DFT results

[vdW-DF-C09] Sr3Ir4Sn4 in I-42m, neutral Ir-on-Sn antisite, 33-atom cell, from the pure elements (remark: doubtful: it includes the strain energy of another functional's geometry): formation enthalpy = 1.7 eV
[vdW-DF3-opt2] Y5SnTe4 in I4/m, neutral Sn interstitial, 30-atom cell, from the pure elements (remark: doubtful: it includes the strain energy of another functional's geometry): formation enthalpy = 3.0 eV
[GGA-PBEsol] TaW8Mo3 in C2/m, neutral antisite tungsten on the molybdenum sublattice (next to 1 Mo and 7 W), 36-atom cell, chemical potentials of the pure elements: formation enthalpy = 0.0 eV
[GGA-PBEsol] Ti5Nb5Mo2 in C2/m, neutral antisite titanium on the niobium sublattice (next to 4 Nb and 10 Ti), 36-atom cell, chemical potentials of the pure elements: formation enthalpy = 0.1 eV
[HSE06+D3(BJ)] BiSb5Se3Te6 in P3m1, neutral antisite selenium on the tellurium sublattice (site 5 of 6), 45-atom cell, chemical potentials of the pure elements (remark: doubtful: it includes the strain energy of another functional's geometry): formation enthalpy = 0.0 eV
[r²SCAN] Y3Pd12Bi in P4/mmm, neutral palladium-site vacancy (site 5 of 5), 32-atom cell, chemical potentials of the pure elements: formation enthalpy = 1.2 eV
[vdW-DF2] TiCu2Al in P4mm, neutral titanium-site vacancy (site 3 of 3), 48-atom cell, chemical potentials of the pure elements (remark: doubtful: it includes the strain energy of another functional's geometry): formation enthalpy = 1.7 eV
[HSE] Ba3VO5 in I4/mcm, neutral barium self-interstitial, 36-atom cell, chemical potentials of the pure elements: formation enthalpy = 4.2 eV
[LDA] BaCaAu10 in Pmmm, neutral Au vacancy (site 2 of 5), 24-atom cell, from the pure elements (remark: doubtful: it includes the strain energy of another functional's geometry): formation enthalpy = 1.1 eV
[GGA-PBEsol] MgLaPd in P-62m, neutral antisite magnesium on the lanthanum sublattice, 27-atom cell, chemical potentials of the pure elements: formation enthalpy = 0.7 eV
[r²SCAN] GaAl4B3N8 in Cm, neutral nitrogen self-interstitial, 48-atom cell, chemical potentials of the pure elements: formation enthalpy = 2.1 eV
[r²SCAN+rVV10] cubic Mn7CdO12, neutral antisite cadmium on the manganese sublattice (6-fold site), 40-atom cell, chemical potentials of the pure elements (remark: doubtful: it includes the strain energy of another functional's geometry): formation enthalpy = 2.9 eV
[r²SCAN+rVV10] Na5InS4 in P21/m, neutral Na vacancy (site 3 of 4), 40-atom cell, from the pure elements: formation enthalpy = 3.3 eV
[PET-MAD-S 1.6 (machine-learned potential)] ordered PbS0.2Se0.6Te0.2 in I4mm, neutral interstitial hydrogen, 30-atom cell, chemical potentials of the pure elements: formation enthalpy = 1.7 eV
[BLYP] Ti9VSi6 in P312, neutral titanium-site vacancy (site 3 of 4), 32-atom cell, chemical potentials of the pure elements (remark: doubtful: it includes the strain energy of another functional's geometry): formation enthalpy = 2.2 eV
[r²SCAN-L] Mo2RhPt in P4/mmm, neutral antisite platinum on the rhodium sublattice, 32-atom cell, chemical potentials of the pure elements (remark: doubtful: it includes the strain energy of another functional's geometry): formation enthalpy = 0.0 eV
[SCAN+rVV10] Ir2Ni3Cu3Al8 in P4mm, neutral copper-site vacancy (next to 8 Al, 5 Cu and 1 Ni), 32-atom cell, chemical potentials of the pure elements (remark: doubtful: it includes the strain energy of another functional's geometry): formation enthalpy = 1.1 eV
[GGA-PBEsol] Sc5GeSe5 in P-1, neutral antisite germanium on the scandium sublattice (site 3 of 3), 33-atom cell, chemical potentials of the pure elements (remark: doubtful: it relaxed to a cell whose proportions differ from the given one's by over 8%): formation enthalpy = 3.6 eV
[OFR2] Fe7Rh in Im-3m, neutral antisite iron on the rhodium sublattice, 32-atom cell, Rh-rich growth conditions (remark: doubtful: it includes the strain energy of another functional's geometry): formation enthalpy = 0.4 eV
[GGA-PBEsol] Ca3Pd2Ag in P4/mmm, neutral Ag vacancy, 24-atom cell, from the pure elements: formation enthalpy = 0.6 eV
[r²SCAN] WTi2C2Si in P3m1, neutral antisite silicon on the tungsten sublattice (3-fold site), 48-atom cell, chemical potentials of the pure elements: formation enthalpy = 1.7 eV
[HSE] HfZr3Sb2As2 in P3m1, neutral Zr vacancy (site 2 of 3), 32-atom cell, from the pure elements (remark: doubtful: it includes the strain energy of another functional's geometry): formation enthalpy = 3.3 eV
[GGA-PBEsol] Ca2RhPt3 in R-3m, neutral interstitial hydrogen, 24-atom cell, chemical potentials of the pure elements: formation enthalpy = 0.2 eV
[LDA] La5Pd2Au in I4/mcm, neutral antisite gold on the lanthanum sublattice (14-fold site), 32-atom cell, chemical potentials of the pure elements (remark: doubtful: it includes the strain energy of another functional's geometry): formation enthalpy = -0.7 eV